{"formula": "substrate-free Hf₀.₅Zr₀.₅O₂ film 6 cation layers thick, cut parallel to the (010) plane of the non-polar Pbcn crystal", "case": "indices in the a, b, c = 4.9, 5.7, 5.2 Å setting, Hf/Zr alternating plane by plane, after adsorption of 1 H₂O per side per 26 Å² cell", "xc": "HSE06 on r²SCAN+rVV10 geometries", "remark": "not checked against measurements; it may have no barrier to the lower form; sensitive to the arrangement of H; only metastable", "absolute difference in E_vac between the top and bottom surfaces [eV]": 0.37, "ionisation potential shift relative to the clean slab (measured from the bulk valence band maximum, averaged over the two faces) [eV]": -0.12}
{"formula": "substrate-free ZrO₂ film 5 cation layers thick, cut parallel to the (111) plane of the non-polar Pbcn crystal", "case": "planes indexed using lattice constants 5.0, 5.6, 5.2 Å, surface oxygen replaced by NH, 2 on each face of the 48 Å² cell", "xc": "PBEsol on r²SCAN+rVV10 geometries", "remark": "not checked against measurements; the Pbcn crystal isn't quite a minimum; it may have no barrier to the lower form; sensitive to the arrangement of H; only metastable", "absolute difference in E_vac between the top and bottom surfaces [eV]": 0.01}
{"formula": "freestanding HfO₂ membrane with (110) faces and 8 cation layers, derived from the polar oIII polymorph (Pca2_1)", "case": "polar along c, each face carrying 2 H₂O per 36 Å² surface cell", "xc": "r²SCAN+rVV10", "remark": "not checked against measurements; sensitive to the arrangement of H", "absolute difference in E_vac between the top and bottom surfaces [eV]": 0.01, "ionisation potential shift relative to the clean slab (measured from the bulk valence band maximum, averaged over the two faces) [eV]": 0.53}